With harmonic transition-state theory on r2SCAN+rVV10//rev-vdW-DF2, we obtain for the reaction CH₃OH* + Br* → CH₃O* + HBr* on the Mo(111) surface (remark: the same calculation in rev-vdW-DF2 missed its lab check on barriers) a lg(kf/s⁻¹) at 200 °C, site-normalised, unit coverages of -3.6, a lg(kf/s⁻¹) at 300 °C, site-normalised, unit coverages of -0.5, a lg(kf/s⁻¹) at 400 °C, site-normalised, unit coverages of 1.6 and a log10 of the site-normalized backward rate constant in s⁻¹ at unit coverages, 300 °C of 11.8.
Calculations on the surface reaction CC(CF₃)O_ads → CF₃CO_ads + C_ads over Rh(111) with harmonic transition-state theory on r2SCAN+rVV10//rev-vdW-DF2 (remark: the same calculation in rev-vdW-DF2 missed its lab check on barriers; the slab's lower magnetic state isn't used) yield a log10(kf/s⁻¹) at 200 °C of 6.2, a log10(kf/s⁻¹) at 300 °C of 7.4, a log10(kf/s⁻¹) at 400 °C of 8.2 and a log10 of the site-normalized backward rate constant in s⁻¹ at unit coverages, 300 °C of 4.9.